Calculated properties

At the DD-PBE0 on HSE06 geometries level, Zn$_\text{Sn}$-N$_\text{O}$ in rutile SnO$_2$ (charge -2, spin 1/2, about C2v symmetry, nucleus: Sn with 6 O at 2.02 to 2.07 Å, 4.72 Å from the atom with the most spin) (remark: the isotropic part lacks core polarization) shows a Fermi contact term of the ¹¹⁹Sn hyperfine interaction of 41.2 MHz and a ¹¹⁹Sn dipolar hyperfine coupling T (A∥ = a$_{iso}$ + 2T) of 0.85 MHz.